harmonic transition-state theory on RPBE//rev-vdW-DF2 gives the dissociation of adsorbed NHN into adsorbed NH and N on Ru(0001) a log10 of the forward rate constant in s⁻¹ at 200 °C of 5.6, a log10 of the forward rate constant in s⁻¹ at 300 °C of 6.9, a log10 of the forward rate constant in s⁻¹ at 400 °C of 7.9 and a log10 of the backward rate constant in site⁻¹ s⁻¹ at 300 °C and unit coverages of -11.4.